{"compound": "rhombohedral Pb2HfZrO6", "space_group": "R3m", "system": "at 3 GPa", "method": "DFT-PBE", "CBM effective mass [m_0]": 0.35}
{"compound": "trigonal Pb3SiGe4", "space_group": "P3m1", "method": "DFT-PBEsol", "density of states within about 0.2 eV of the Fermi energy [states/eV per atom]": 0.158}